DFT results

Within DFT-PBEsol, S solute at the Σ5 (310)[001] STGB in bcc Mo (solute coverage 1.27 atoms/nm²) (remark: the same calculation in r2SCAN missed its lab check) is found to have an E_seg at the most stable site (reference: most stable site in bulk Mo, negative = bound) of -2.05 eV.